DFT results

Formula & Symmetry & Case & Functional & Remark & Result \\
\hline
Mg$_2$In$_9$Bi & #123 & - & PBEsol & - & electronic DOS in a window of about ±0.4 eV centered on the Fermi energy 0.429 states/eV per atom \\
LaScPd$_2$Ga$_2$ & - & thin film exposing the (10-10) face, approximately 12 Å thick, with Zn on the outermost Ga sites & HSE06 & - & calculated band gap E$_g$ 0.00 eV \\
SrCo$_2$Ga$_3$ & #63 & neutral strontium vacancy (V$_\text{Sr}$), cell size N$_{atoms}$ = 24 & vdW-DF2 & - & electronic DOS in a window of about ±0.4 eV centered on the Fermi energy 0.700 states/eV per atom \\
CaCu$_2$In & #51 & - & r2SCAN+D4 & - & electronic DOS in a window of about ±0.2 eV centered on the Fermi energy 0.392 states/eV per atom \\
W$_4$C$_3$ & #166 & (11-20)-oriented surface, 4.5 Å thick film & HSE06 & doubtful: it includes the strain energy of another functional's geometry & surface energy per unit area 2.64 J m⁻² \\
Rb$_2$OsO$_2$F$_4$ & #12 & - & SevenNet-0 (machine-learned potential) & - & bulk modulus 23 GPa \\
Cd$_2$Hg$_2$Mg$_3$Zn$_3$Se$_{10}$ & #6 & - & PBEsol & - & cell volume per atom 26.0 Å^3/atom \\
PdAl2 & Pnma & Au substituting for Pd, 1 in 8 & TM & - & electronic DOS in a window of about ±0.4 eV centered on the Fermi energy 0.246 states/eV per atom \\